When Zn4CuNiSe8 (zinc copper nickel selenide) [F-43m] is calculated with WC, the density of states within about 0.4 eV of the Fermi level is 0.772 states/eV per atom.

When Cr2TaNbC4 [R-3m] is calculated with SevenNet-0 (machine-learned potential), the formation energy is -0.19 eV per atom.